DFT results

Calculations on BaTl2In2 (I4/mmm, tetragonal) (species: O2) with r²SCAN yield a negative of the reaction energy for O2 uptake of 7.81 eV per molecule and an O2 mass uptake (step 1) of 1.0 %.